Calculated properties

* SrCrPO2 [P4/mmm, tetragonal], under 4 GPa: PBEsol+DMFT largest local d moment surviving at long times in the paramagnet 1.578 μ_B, maximum instantaneous local moment of a d shell 2.310 μ_B, quasiparticle mass enhancement factor m*/mb 3.090
* Cs2LiFeC6N6 [Fm-3m, cubic]: PBEsol+DMFT largest local d moment surviving at long times in the paramagnet 0.929 μ_B, maximum instantaneous local moment of a d shell 1.614 μ_B
* Sn2TiSe3Te3 [P3m1, trigonal]: PBEsol+DMFT largest local d moment surviving at long times in the paramagnet 0.062 μ_B, maximum instantaneous local moment of a d shell 1.514 μ_B, quasiparticle mass enhancement factor m*/mb 1.053
* Ni9AuSi2 [P4/mmm]: PBEsol+DMFT largest local d moment surviving at long times in the paramagnet 0.226 μ_B, maximum instantaneous local moment of a d shell 1.018 μ_B, quasiparticle mass enhancement factor m*/mb 1.668